Computed values

crystal  system  method  magnetisation integrated within the F's atomic spheres at t = 7.1 fs [Bohr magnetons]  magnetisation integrated within the F's atomic spheres at t = 15.41 fs [Bohr magnetons]  magnetisation integrated within the F's atomic spheres at t = 25.5 fs [Bohr magnetons]  magnetisation integrated within the F's atomic spheres at t = 37.41 fs [Bohr magnetons]  magnetisation integrated within the F's atomic spheres at t = 50.8 fs [Bohr magnetons]
initially clean Mo(100) surface with F at a coverage of 20.2 × 10¹⁴ cm⁻²  recoil ejection of F from the surface, 6.081 eV primary knock-on atom F in the topmost position, 1 F–Mo bond to the slab, directed along the normal toward vacuum, 0.79 nm² cell, 0 K, one simulation  r2SCAN molecular dynamics  0.01  0.18  0.34  0.43  0.51